Calculated properties

| Crystal | Space group | System | Functional | Result |
|---|---|---|---|---|
| L21 TiCo2Al(110) surface | - | 8.1-Å-thick slab | r²SCAN | work function Φ 4.5 eV |
| L12 MnNi3 | Pm-3m | Cu substituting for Ni, 1 in 24 | r²SCAN | unit cell dimension a 3.552 Å; ⟨d⟩ from the doped site to its 12 NNs 2.523 Å; lattice volume change on a per-atom basis 0.394 % |